Simulation summary

r2SCAN run on OsV₂O₆ (space group P-42₁m), no spin finished: mean atomic volume = 10.0 Å³ per atom
r²SCAN+U+rVV10 run on Mn₂VI₆ (space group Pnnm) finished: mean atomic volume = 32.9 Å³ per atom